Calculated properties

1. MgY2Ag, (110) film, about 10 Å thick: hybrid DFT (HSE06) D(E) averaged from about 0.2 eV below to about 0.2 eV above EF 0.780 states/eV per atom